* TaNi in P4/nmm, compare: mixture: RPBE against the same mixture relaxed again energy in RPBE above the mixture of its competing phases 29 meV per atom
* CrTiTaO6 in P42nm: r2SCAN+U shear modulus 114 GPa, Young's modulus 295 GPa
* Mn2Pd5I in P-4m2: r2SCAN density 8.70 g/cm³, energy above competing phases 72 meV/atom, cohesive energy 3.89 eV/atom, states at Fermi level 0.62 per eV per atom
* SrCu2GeSe4 in Ama2: r2SCAN+rVV10 calculated band gap 0.91 eV
* WReSi4 in P4/mmm, H_i center: r2SCAN binding energy of one added H atom -1.81 eV, volume that one added H atom takes up 5.8 Å³, change of the cell's net moment with one H atom added 0.00 μB
* Sc4MgCu4Zn(211) surface in P4/m: r2SCAN work function 3.66 eV
* Rh2FeGa in P4/mmm: r2SCAN energy of formation -0.53 eV per atom
* Tm3Al5O12 in Ia-3d: r2SCAN shear modulus 118 GPa, Young's modulus 295 GPa
* Zn11VO12 in R3: r2SCAN density 5.55 g/cm³, energy above competing phases 61 meV/atom, cohesive energy 3.94 eV/atom, states at Fermi level 0.05 per eV per atom
* HfGe53(331) surface in F-43m: r2SCAN (remark: may be polar) surface energy 1.14 J/m²
* Na3ScV2O8 in Pnnm, neutral O vacancy: r2SCAN change of the net moment by a vacancy 0.00 μB
* Ti3Tc3Co in Cmcm: r2SCAN calculated band gap 0.00 eV